DFT results

clean ruthenium (0001) surface, reaction HfCp(OMe)3 → Hf(C5H5)(OMe)2* + OMe* (HfCp(OMe)3 = (cyclopentadienyl)trimethoxohafnium) at a full inhibitor layer of acetic acid (bound by AcOH → C2H3O2* + ½ H2; 7.6 per nm²), 1.57 nm² supercell, gas pressure 10 Pa by transition-state theory on r2SCAN+rVV10 (remark: not checked against measurements; from a constrained structure, not a true saddle; the final products' energy is unknown; the inhibitors move aside, over an unknown barrier; with estimated vibrations) -> log10 of the net rate per site in s⁻¹, ignoring competing reactions (150 °C) -47.8, log10 of the net rate per site in s⁻¹, ignoring competing reactions (250 °C) -39.7, log10 of the net rate per site in s⁻¹, ignoring competing reactions (350 °C) -34.2